Crystal; Space group; System; Theory; Paramagnet's Seebeck coefficient at 600 K by DMFT [μV/K]
tetragonal Ni2MnGa; No. 139; double counting: fixed, kelvin: 600; r²SCAN+DMFT at 600 K with a fixed double counting, paramagnetic, with an assumed rate for phonons; 1